Computed values

S_Al substitutional defect at the Σ9 (221)[1-10] symmetric tilt GB in NiAl (CsCl type), replacing aluminum 0.2 Å from the grain-boundary plane, one solute atom for every 0.74 nm² by r2SCAN (remark: not checked against measurements) → ΔE_seg from a substitutional site in bulk NiAl (negative = attractive) -1.67 eV